Co2HfSi2(100) surface (I4/mmm, No. 139), 5.6 Å thin film by WC (remark: doubtful: it includes the strain energy of another functional's geometry) → surface energy 2.95 J/m²
tetragonal AgGaS2(110) surface, 6.1 Å thin film by PBE0@PBE → computed smallest valence-to-conduction band gap at the same k-point 3.662 eV; vs measured: bulk AgGaS2 (chalcopyrite, I-42d): band gap = 2.6 eV (direct, approximate)
CSc2Se(11-20) surface (R3m, No. 160), 11.4 Å thin film by PBE0 → computed VBM–CBM gap 2.53 eV
InN4Sc3 (P2/c, No. 13) by r²SCAN → lattice parameter along the a axis 5.561 Å, b-axis length 6.438 Å, c-axis lattice parameter 5.581 Å, conventional unit cell angle β 109.5 degrees
Cu3Ti-type Cu3Sn(100) surface, 8.5 Å thin film by PBEsol → surface energy 1.08 J/m²
MoNbS4 (Cm, No. 8), tellurium substituting for sulfur (site 3 of 4), 1-in-24 replacement by rVV10 → average DOS within approximately ±0.4 eV of the Fermi level 0.550 states/eV per atom
C4HfNb2Ti(010) surface (C2/m, No. 12), 7.9 Å thin film by PBEsol → work function φ 3.79 eV
PdPb2 (I4/mcm) by PBEsol → average DOS within approximately ±0.4 eV of the Fermi level 0.484 states/eV per atom